According to GLLB-SC, Bi2TeO6 in Cmce has a calculated smallest direct gap of 2.770 eV.

According to AK13, In2YNaI6 in R3 has a calculated smallest direct gap of 3.024 eV.